{"compound": "diamond cubic Si", "space_group": "Fd-3m", "system": "Mg on Si's site, in its lowest form at each charge", "method": "r²SCAN", "isotropic principal value of the elastic dipole (positive if it expands the crystal) (charge -2, Fermi level at the valence band top) [eV]": 6.4}
{"compound": "zinc-blende Si0.5Ge0.5", "system": "Ag incorporated on the Si sublattice, ordered phase of the alloy, minimum-energy defect configuration at each q", "method": "HSE06", "remark": "the spin is unsure; not checked against measurements", "isotropic principal value of the elastic dipole (positive if it expands the crystal) (charge 0) [eV]": 4.1}